r²SCAN with half a core hole run on amorphous InGaZnO4, O atom (neighbours Ga at 1.91 Å (which has 4 O), Ga at 1.96 Å (5 O), Ga at 1.97 Å (3 O), In at 2.47 Å (6 O); 3.25 Å from the defect) at an O vacancy (charge 0; the missing O was bonded to 1 Ga and 3 Zn; nearest metals Ga at 1.5 Å, Zn at 1.5 Å, Zn at 2.6 Å, Zn at 2.7 Å and Ga at 3.6 Å) (remark: such values missed their lab check; a learned potential made the glass) finished: shift of the onset of the O K-edge absorption (relative to the same atom without the defect) = -0.27 eV, shift of the centroid of the O K-edge absorption (relative to the same atom without the defect) = -0.14 eV
r²SCAN with a full core hole run on amorphous In-Zn oxide (In:Zn = 1:3), O atom (neighbours Zn at 1.93 Å (which has 4 O), Zn at 1.94 Å (4 O), Zn at 1.97 Å (4 O), Zn at 1.97 Å (4 O); 2.82 Å from the defect) at an O vacancy (charge 0; the missing O was bonded to 1 In and 3 Zn; nearest metals Zn at 1.7 Å, In at 1.9 Å, Zn at 2.1 Å, Zn at 2.4 Å and Zn at 3.2 Å) (remark: such values missed their lab check; a learned potential made the glass; it may ionize in a larger cell) finished: shift of the onset of the O K-edge absorption (relative to the same atom without the defect) = -0.10 eV, shift of the centroid of the O K-edge absorption (relative to the same atom without the defect) = 0.08 eV
r²SCAN with a full core hole run on amorphous oxide with a metal composition of In:Ga:Zn = 4:2:3, O atom (of a hydroxyl; neighbours Zn at 2.02 Å (which has 5 O), Zn at 2.03 Å (4 O), In at 2.45 Å (6 O); H at 0.973 Å; 0.97 Å from the defect) at interstitial H (charge +1; as a hydroxyl; nearest metals Zn at 2.4 Å, In at 2.5 Å, Zn at 2.5 Å, In at 2.6 Å and In at 2.6 Å) (remark: such values missed their lab check; a learned potential made the glass) finished: shift of the onset of the O K-edge absorption (relative to the same atom without the defect) = 1.85 eV, shift of the centroid of the O K-edge absorption (relative to the same atom without the defect) = 1.12 eV
r²SCAN with a full core hole run on non-crystalline Ga2O3, O atom (neighbours Ga at 1.85 Å (which has 4 O), Ga at 1.89 Å (5 O), Ga at 2.04 Å (5 O); 2.37 Å from the defect) at an O vacancy (charge +2; the missing O was bonded to 3 Ga; nearest metals Ga at 2.1 Å, Ga at 2.1 Å, Ga at 2.3 Å, Ga at 2.7 Å and Ga at 3.1 Å) (remark: such values missed their lab check; a learned potential made the glass) finished: shift of the onset of the O K-edge absorption (relative to the same atom without the defect) = 0.27 eV, shift of the centroid of the O K-edge absorption (relative to the same atom without the defect) = -0.04 eV
r²SCAN with a full core hole run on amorphous ternary oxide containing indium and gallium in a mole ratio of 3 to 1, O atom (neighbours Ga at 1.82 Å (which has 4 O), In at 2.08 Å (5 O), In at 2.13 Å (5 O); 2.39 Å from the defect) at an O vacancy (charge +2; the missing O was bonded to 4 In; nearest metals In at 2.4 Å, In at 2.5 Å, In at 2.6 Å, In at 3.1 Å and In at 3.2 Å) (remark: such values missed their lab check; a learned potential made the glass; includes a lasting rearrangement of the glass) finished: shift of the onset of the O K-edge absorption (relative to the same atom without the defect) = -0.23 eV, shift of the centroid of the O K-edge absorption (relative to the same atom without the defect) = -0.32 eV
r²SCAN with a full core hole run on amorphous In-Ga-Zn oxide (In:Ga:Zn = 1:3:6), O atom (neighbours Zn at 1.85 Å (which has 3 O), Zn at 1.90 Å (4 O), Zn at 1.94 Å (4 O); 2.81 Å from the defect) at an O vacancy (charge 0; the missing O was bonded to 1 In, 1 Ga and 1 Zn; nearest metals Ga at 1.7 Å, In at 1.8 Å, Zn at 2.5 Å, Zn at 3.3 Å and Zn at 3.5 Å) (remark: such values missed their lab check; a learned potential made the glass) finished: shift of the onset of the O K-edge absorption (relative to the same atom without the defect) = -0.44 eV, shift of the centroid of the O K-edge absorption (relative to the same atom without the defect) = -0.03 eV
r²SCAN with a full core hole run on amorphous oxide with a metal composition of In:Ga:Zn = 2:1:2, O atom (neighbours Zn at 2.03 Å (which has 4 O), In at 2.09 Å (5 O), In at 2.12 Å (5 O), In at 2.34 Å (6 O); 2.43 Å from the defect) at an O vacancy (charge +2; the missing O was bonded to 2 In and 2 Zn; nearest metals In at 2.4 Å, Zn at 2.7 Å, In at 2.8 Å, Zn at 3.2 Å and In at 3.6 Å) (remark: such values missed their lab check; a learned potential made the glass; includes a lasting rearrangement of the glass) finished: shift of the onset of the O K-edge absorption (relative to the same atom without the defect) = -0.32 eV, shift of the centroid of the O K-edge absorption (relative to the same atom without the defect) = 0.03 eV